Computed values

Within r²SCAN+rVV10 on rev-vdW-DF2 geometries, an ordered monolayer of the alcohol C10H5F17O (R-OH → RO* + ½ H2, R = 1H,1H,2H,2H-perfluorodecyl) on pristine (110) face of RuAl (remark: not checked against measurements; r2SCAN+rVV10's magnetism here may be an artefact; a small difference, which magnifies errors) is found to have a differential reaction energy per molecule from 2.28 to 2.66 molecules/nm² (negative = favorable) of -1.9 eV and a differential reaction energy per molecule from 2.66 to 3.19 molecules/nm² (negative = favorable) of -2.1 eV.

Within r²SCAN+rVV10 on rev-vdW-DF2 geometries, an ordered monolayer of the phosphonic acid C2H7O3P (R-PO(OH)2 → RPO3H* + ½ H2, R = ethyl) on bare Ag(111) (remark: not checked against measurements; a small difference, which magnifies errors) is found to have a differential reaction energy per molecule from 3.47 to 3.97 molecules/nm² (negative = favorable) of -1.9 eV and a differential reaction energy per molecule from 3.97 to 4.63 molecules/nm² (negative = favorable) of -0.9 eV.

An ordered monolayer of the sulfonic acid C18H38O3S (R-SO3H → RSO3* + H*, R = octadecyl, H* on a surface anion) on clean rutile SnO2(110) was studied in BEEF-vdW on rev-vdW-DF2 geometries (remark: not checked against measurements; sensitive to the slab's thickness; a small difference, which magnifies errors), where its differential reaction energy per molecule from 2.33 to 3.11 molecules/nm² (negative = favorable) equals -1.8 eV.

An ordered monolayer of the thiol C18H38S (R-SH → RS* + H*, R = octadecyl, H* on a surface anion) on alpha-phase Al2O3 with a clean exposed (0001) plane was studied in optB88-vdW on rev-vdW-DF2 geometries (remark: not checked against measurements; a small difference, which magnifies errors), where its differential reaction energy per molecule from 2.56 to 3.41 molecules/nm² (negative = favorable) equals -3.7 eV and its differential reaction energy per molecule from 3.41 to 5.11 molecules/nm² (negative = favorable) equals -3.3 eV.

An ordered monolayer of the thiol C6HF5S (R-SH → RS* + ½ H2, R = pentafluorophenyl) on bare (111)-oriented nickel surface was studied in r²SCAN+rVV10 on rev-vdW-DF2 geometries (remark: not checked against measurements; a small difference, which magnifies errors; at one density or more, a lower structure may have been missed), where its differential reaction energy per molecule from 2.75 to 3.21 molecules/nm² (negative = favorable) equals -2.7 eV.

An ordered monolayer of the thiol C11H24OS (R-SH → RS* + H*, R = 11-hydroxyundecyl, H* on a surface anion) on bare wurtzite ZnO(10-10) was studied in r²SCAN+rVV10 on rev-vdW-DF2 geometries (remark: not checked against measurements; a small difference, which magnifies errors), where its differential reaction energy per molecule from 2.98 to 3.98 molecules/nm² (negative = favorable) equals -2.8 eV and its differential reaction energy per molecule from 3.98 to 4.47 molecules/nm² (negative = favorable) equals -2.5 eV.

An ordered monolayer of the carboxylic acid C19H38O2 (R-COOH → RCOO* + H*, R = octadecyl, H* on a surface anion) on clean rutile GeO2(110) was studied in optB88-vdW on rev-vdW-DF2 geometries (remark: not checked against measurements; sensitive to the slab's thickness; a small difference, which magnifies errors), where its differential reaction energy per molecule from 2.80 to 3.74 molecules/nm² (negative = favorable) equals -4.2 eV and its differential reaction energy per molecule from 3.74 to 4.20 molecules/nm² (negative = favorable) equals -2.0 eV.

Within rev-vdW-DF2, an ordered monolayer of the amine C8H19N (R-NH2 → RNH2*, R = octyl) on bare tetragonal SrTiO3(001), SrO-ended (remark: not checked against measurements; a small difference, which magnifies errors) is found to have a differential reaction energy per molecule from 3.30 to 4.95 molecules/nm² (negative = favorable) of -1.4 eV.

Within rev-vdW-DF2, an ordered monolayer of the phosphonic acid C18H39O3P (R-PO(OH)2 → RPO3H* + ½ H2, R = octadecyl) on bare Cu(110) (remark: not checked against measurements; a thicker slab binds a little more weakly; a small difference, which magnifies errors) is found to have a differential reaction energy per molecule from 3.19 to 3.72 molecules/nm² (negative = favorable) of -4.2 eV and a differential reaction energy per molecule from 3.72 to 4.46 molecules/nm² (negative = favorable) of -4.1 eV.

An ordered monolayer of the phosphonic acid C11H26NO3P (R-PO(OH)2 → RPO3H* + H*, R = 11-aminoundecyl, H* on a surface anion) on TiO2(101) (anatase, clean surface) was studied in BEEF-vdW on rev-vdW-DF2 geometries (remark: not checked against measurements; a small difference, which magnifies errors), where its differential reaction energy per molecule from 2.58 to 3.45 molecules/nm² (negative = favorable) equals -2.4 eV.

An ordered monolayer of the carboxylic acid C12H25NO2 (R-COOH → RCOO* + ½ H2, R = 11-aminoundecyl) on bare (110)-oriented tungsten surface was studied in BEEF-vdW on rev-vdW-DF2 geometries (remark: not checked against measurements; a small difference, which magnifies errors; at one density or more, a carboxylate has bent over, and binds through its carbon too), where its differential reaction energy per molecule from 3.54 to 4.04 molecules/nm² (negative = favorable) equals -3.2 eV and its differential reaction energy per molecule from 4.04 to 4.72 molecules/nm² (negative = favorable) equals -1.4 eV.

An ordered monolayer of the thiol C6H6S (R-SH → RS* + ½ H2, R = phenyl) on bare (0001)-oriented titanium surface was studied in optB88-vdW on rev-vdW-DF2 geometries (remark: not checked against measurements; r2SCAN+rVV10's magnetism here may be an artefact; a small difference, which magnifies errors; at one density or more, a ring has leant over, and binds through its carbons; at one density or more, a packing with broken molecules is lower, so the layer may not last; at one density or more, without spin, though the layer may be magnetic), where its differential reaction energy per molecule from 3.37 to 3.85 molecules/nm² (negative = favorable) equals -6.9 eV.

An ordered monolayer of the alcohol C8H18O (R-OH → RO* + H*, R = octyl, H* on a surface anion) on bare hexagonal La2O3(0001) was studied in BEEF-vdW on rev-vdW-DF2 geometries (remark: not checked against measurements; a small difference, which magnifies errors; at one density or more, includes a rearrangement of the surface), where its differential reaction energy per molecule from 2.99 to 3.74 molecules/nm² (negative = favorable) equals -1.1 eV and its differential reaction energy per molecule from 3.74 to 4.99 molecules/nm² (negative = favorable) equals 0.2 eV.

An ordered monolayer of the amine C12H27N (R-NH2 → RNH2*, R = dodecyl) on pristine (110) face of RuO2 was studied in optB88-vdW on rev-vdW-DF2 geometries (remark: not checked against measurements; r2SCAN+rVV10's magnetism here may be an artefact; a small difference, which magnifies errors; at one density or more, not every molecule is bonded to the surface; at one density or more, without spin, though the layer may be magnetic), where its differential reaction energy per molecule from 3.40 to 5.10 molecules/nm² (negative = favorable) equals -1.6 eV.

Within rev-vdW-DF2, an ordered monolayer of the aminosilane C10H16F9NSi (O-H* + R-SiMe2(NMe2) → O-SiMe2R* + HNMe2, R = 1H,1H,2H,2H-perfluorohexyl) on 4H-SiC(0001), with one OH on each top Si atom (remark: not checked against measurements; on the hexagonally stacked one of this polytype's two terraces; a small difference, which magnifies errors) is found to have a differential reaction energy per molecule from 2.04 to 2.44 molecules/nm² (negative = favorable) of 0.6 eV and a differential reaction energy per molecule from 2.44 to 3.05 molecules/nm² (negative = favorable) of -0.7 eV.

Within optB88-vdW on rev-vdW-DF2 geometries, an ordered monolayer of the carboxylic acid C7HF5O2 (R-COOH → RCOO* + ½ H2, R = pentafluorophenyl) on bare Ru(0001) (remark: not checked against measurements; a small difference, which magnifies errors) is found to have a differential reaction energy per molecule from 2.65 to 3.17 molecules/nm² (negative = favorable) of -2.8 eV and a differential reaction energy per molecule from 3.17 to 3.97 molecules/nm² (negative = favorable) of -2.6 eV.

Within rev-vdW-DF2, an ordered monolayer of the carboxylic acid C12H22O2 (R-COOH → RCOO* + H*, R = undec-10-enyl, H* on a surface anion) on bare AlN(10-10) (remark: not checked against measurements; a small difference, which magnifies errors) is found to have a differential reaction energy per molecule from 2.59 to 3.24 molecules/nm² (negative = favorable) of -5.5 eV and a differential reaction energy per molecule from 3.24 to 4.32 molecules/nm² (negative = favorable) of -3.0 eV.

An ordered monolayer of the sulfonic acid C8H18O3S (R-SO3H → RSO3* + ½ H2, R = octyl) on bare Al(111) was studied in r²SCAN+rVV10 on rev-vdW-DF2 geometries (remark: not checked against measurements; a thicker slab binds a little more weakly; a small difference, which magnifies errors), where its differential reaction energy per molecule from 3.63 to 4.15 molecules/nm² (negative = favorable) equals -2.7 eV and its differential reaction energy per molecule from 4.15 to 4.84 molecules/nm² (negative = favorable) equals -2.1 eV.

Within BEEF-vdW on rev-vdW-DF2 geometries, an ordered monolayer of the amine C8H19N (R-NH2 → RNH2*, R = octyl) on bare (111)-oriented platinum surface (remark: not checked against measurements; a small difference, which magnifies errors) is found to have a differential reaction energy per molecule from 3.75 to 4.28 molecules/nm² (negative = favorable) of -0.6 eV and a differential reaction energy per molecule from 4.28 to 5.00 molecules/nm² (negative = favorable) of -0.1 eV.

An ordered monolayer of the thiol C11H24OS (R-SH → RS* + ½ H2, R = 11-hydroxyundecyl) on pristine (110) face of NiAl was studied in optB88-vdW on rev-vdW-DF2 geometries (remark: not checked against measurements; a small difference, which magnifies errors), where its differential reaction energy per molecule from 3.46 to 4.33 molecules/nm² (negative = favorable) equals -2.9 eV.

Within BEEF-vdW on rev-vdW-DF2 geometries, an ordered monolayer of the sulfonic acid C6H6O3S (R-SO3H → RSO3* + ½ H2, R = phenyl) on bare TiN(100) (remark: not checked against measurements; a small difference, which magnifies errors) is found to have a differential reaction energy per molecule from 3.20 to 3.74 molecules/nm² (negative = favorable) of -1.2 eV and a differential reaction energy per molecule from 3.74 to 4.48 molecules/nm² (negative = favorable) of -0.6 eV.

An ordered monolayer of the phosphonic acid C6H2F5O3P (R-PO(OH)2 → RPO3H* + ½ H2, R = pentafluorophenyl) on bare (110)-oriented molybdenum surface was studied in BEEF-vdW on rev-vdW-DF2 geometries (remark: not checked against measurements; a small difference, which magnifies errors), where its differential reaction energy per molecule from 2.86 to 3.58 molecules/nm² (negative = favorable) equals -3.2 eV and its differential reaction energy per molecule from 3.58 to 4.09 molecules/nm² (negative = favorable) equals -3.3 eV.

An ordered monolayer of the carboxylic acid C11H5F17O2 (R-COOH → RCOO* + ½ H2, R = 1H,1H,2H,2H-perfluorodecyl) on bare (0001)-oriented rhenium surface was studied in rev-vdW-DF2 (remark: not checked against measurements; a small difference, which magnifies errors), where its differential reaction energy per molecule from 2.54 to 3.05 molecules/nm² (negative = favorable) equals -2.3 eV and its differential reaction energy per molecule from 3.05 to 3.81 molecules/nm² (negative = favorable) equals -1.9 eV.

Within optB88-vdW on rev-vdW-DF2 geometries, an ordered monolayer of the amine C10H6F17N (R-NH2 → RNH2*, R = 1H,1H,2H,2H-perfluorodecyl) on bare CoSi2(111), ending in a Si-Co-Si trilayer (remark: not checked against measurements; a small difference, which magnifies errors) is found to have a differential reaction energy per molecule from 2.34 to 2.73 molecules/nm² (negative = favorable) of -1.8 eV and a differential reaction energy per molecule from 2.73 to 3.28 molecules/nm² (negative = favorable) of -1.1 eV.